Task: estimate the HSE06 result for a (11$\bar{2}$0) slab of trigonal Nb$_2$Ta$_2$CN (P3m1) (7.8 Å thick) (remark: doubtful: it includes the strain energy of another functional's geometry).
Answer: surface energy 3.3 J/m²

Q: What does PBEsol give for a (110) slab of monoclinic Ta$_3$Li$_2$N$_5$ (C2/m) (7.7 Å thick)?
A: The surface energy is 1.5 J/m².

Q: What does HISS+SOC give for a (110) slab of cubic NiIrTiSc (F$\bar{4}$3m) (8.8 Å thick) (remark: doubtful: it includes the strain energy of another functional's geometry)?
A: The surface energy is 1.6 J/m².

Task: estimate the r²SCAN result for a (010) slab of orthorhombic AuRbCsP (Ama2) (19.0 Å thick).
Answer: surface energy 0.5 J/m²